{"compound": "Zr2AuAg", "space_group": "Cmmm", "method": "HSE03", "remark": "without LO-TO splitting", "maximum zone-center phonon frequency (no LO-TO splitting) [cm^-1]": 209}
{"compound": "W5MoN6", "space_group": "P3m1", "method": "PET-OMat-S (machine-learned potential)", "remark": "without LO-TO splitting", "maximum zone-center phonon frequency (no LO-TO splitting) [cm^-1]": 721}
{"compound": "Hf6Ag5Au", "space_group": "Cmm2", "method": "PET-OMat-S (machine-learned potential)", "remark": "without LO-TO splitting", "maximum zone-center phonon frequency (no LO-TO splitting) [cm^-1]": 159}
{"compound": "Mn2P", "space_group": "P4/nmm", "method": "DFT-r2SCAN", "remark": "not the ground state; without LO-TO splitting", "maximum zone-center phonon frequency (no LO-TO splitting) [cm^-1]": 418}
{"compound": "lithium tetrathioantimonate", "space_group": "I-42m", "method": "DFT-PBEsol", "remark": "without LO-TO splitting", "maximum zone-center phonon frequency (no LO-TO splitting) [cm^-1]": 392}
{"compound": "In4AlN5", "space_group": "R3m", "method": "DFT-PBEsol", "remark": "without LO-TO splitting", "maximum zone-center phonon frequency (no LO-TO splitting) [cm^-1]": 737}
{"compound": "Cs2KZrOF5", "space_group": "I4mm", "method": "DFT-HSE06", "remark": "without LO-TO splitting", "maximum zone-center phonon frequency (no LO-TO splitting) [cm^-1]": 775}
{"compound": "K4H2ClBr", "space_group": "P2/m", "system": "+1.5% biaxial strain in the (001) plane", "method": "DFT-PBEsol", "remark": "without LO-TO splitting", "maximum zone-center phonon frequency (no LO-TO splitting) [cm^-1]": 585}
{"compound": "Ag4SnBi", "space_group": "F-43m", "method": "DFT-PBEsol", "remark": "without LO-TO splitting", "maximum zone-center phonon frequency (no LO-TO splitting) [cm^-1]": 223}
{"compound": "ScSeF", "space_group": "C2/m", "system": "+2.25% biaxial strain in the (001) plane, other dimensions held", "method": "MACE-MPA-0+D3(BJ) (machine-learned potential)", "remark": "without LO-TO splitting", "maximum zone-center phonon frequency (no LO-TO splitting) [cm^-1]": 330}
{"compound": "CaMgPtGe2", "space_group": "I-4m2", "method": "PET-OMat-S (machine-learned potential)", "remark": "without LO-TO splitting", "maximum zone-center phonon frequency (no LO-TO splitting) [cm^-1]": 285}
{"compound": "MgGaAlSeSTe2", "space_group": "P1", "system": "+0.5% biaxial strain in the (010) plane", "method": "DFT-PBEsol", "remark": "without LO-TO splitting", "maximum zone-center phonon frequency (no LO-TO splitting) [cm^-1]": 396}
{"compound": "VRhCoZn", "space_group": "I-4m2", "system": "at 20 GPa", "method": "PET-MAD-S 1.6 (machine-learned potential)", "remark": "without LO-TO splitting", "maximum zone-center phonon frequency (no LO-TO splitting) [cm^-1]": 291}
{"compound": "Zr2Se", "space_group": "P63/mmc", "method": "PET-OMat-S (machine-learned potential)", "remark": "without LO-TO splitting", "maximum zone-center phonon frequency (no LO-TO splitting) [cm^-1]": 235}
{"compound": "Mo2RhS2Se4", "space_group": "P3m1", "method": "rVV10", "remark": "without LO-TO splitting", "maximum zone-center phonon frequency (no LO-TO splitting) [cm^-1]": 329}
{"compound": "tantalum(IV) selenide", "space_group": "R-3m", "system": "+1% biaxial strain in the (0001) plane", "method": "r2SCAN+D3(BJ)", "remark": "without LO-TO splitting", "maximum zone-center phonon frequency (no LO-TO splitting) [cm^-1]": 264}